Computed values

1. NaInTe₂ in I4/mcm, tetragonal, (101)-oriented surface, 8.1 Å film: PBEsol+D3(BJ) calculated band gap Eg 1.08 eV
2. ZrNF (zirconium nitride fluoride) in P2₁/c, monoclinic, (001)-oriented surface, 7.9 Å film: HSE06@PBE calculated band gap Eg 2.39 eV
3. MgZnV2F10 in C2: r2SCAN calculated band gap Eg 0.99 eV
4. Ga₃AlS₆ in Cm, monoclinic, (010)-oriented surface, 7.3 Å film: HSE06 (remark: doubtful: the cells may differ in a second way, such as a distortion that only some of them made, so their differences needn't come from the stated change) calculated band gap Eg 2.56 eV
5. Hf₂Au, slab cut parallel to the (001) plane, about 12 Å thick: PBEsol calculated band gap Eg 0.00 eV
6. WMo3Te8 in Pmm2: LDA calculated band gap Eg 0.73 eV
7. LiAgF₂ in Pmn2₁, orthorhombic, (100)-oriented surface, 9.4 Å film: HSEsol calculated band gap Eg 2.77 eV
8. Al₃Ga₃As₄Sb₂ in Cm, monoclinic: r2SCAN calculated band gap Eg 1.07 eV